Simulation summary

amorphous Al₂O₃ (7.2 OH/nm²) after the reaction O-H* + Ru(PhEt)(Et-chd) → O-Ru(PhEt)(Et-chd·H)*, H2 adsorbed, 1.11 nm² cell; r²SCAN+rVV10 (remark: one patch of a glass that a learned potential made; the slab has a lower form); closest approach of the molecule's H to any surface Al atom: 3.30 angstrom; Bader charge of the adsorbate: 0.00 e